When SiC (space group P63mc, hexagonal) (6H, (0001)[1-100] shear, all other stress components relaxed) is calculated with RPBE (remark: not checked against measurements; the crystal gives way abruptly), the engineering shear strain γm corresponding to the stress maximum is 26.2 %.

When HfN (space group Fm-3m) (in shear on (110) along [1-10], other stresses relaxed) is calculated with r²SCAN (remark: not checked against measurements; in r2SCAN an instability sets in before the peak), the engineering shear strain γm corresponding to the stress maximum is 16.2 %.